Calculated properties

HISS+SOC predicts that MgSe2 (Pnnm) has a calculated minimum direct energy gap of 2.677 eV.

PBEsol gives K2SCl4Br2 (#87) a C33 of 19.98 GPa, a C44 of 5.83 GPa, a Poisson's ratio (Voigt–Reuss–Hill average) of 0.317, a longitudinal wave velocity of the polycrystalline aggregate of 2.794 km s⁻¹, a S-wave velocity of the polycrystalline material of 1.447 km s⁻¹ and a ΘD (elastic) of 161.4 K.

PBEsol0 predicts that ordered Cs0.5Li0.5Cl (#129) has a calculated energy band gap of 6.9 eV.

HSE06 predicts that CsRbLa2O4 (#187) has a calculated energy band gap of 4.4 eV.

r2SCAN predicts that AcHgO6I (#149) (+1.5% biaxial strain in the (0001) plane) has a strain energy of 4.609 meV per atom and an avg. in-plane stress (+ = tension) of 3.128 GPa.

rev-vdW-DF2 gives MoCu3 (#25) a density of states within about 0.2 eV of the Fermi energy of 0.614 states/eV per atom and a mean magnitude of the group velocity on the Fermi surface of 3.149 10⁵ m/s.

HSE06 predicts that wurtsalt ZnZrN2 has a calculated minimum direct energy gap of 3.957 eV.

LDA gives sodium hydrogen selenide (#11) (remark: doubtful: it includes the strain energy of another functional's geometry) an enthalpy of formation of -0.6 eV atom⁻¹. Measurements on NaHSe (II, R-3m) find a formation enthalpy of -27.8 kcal/mol.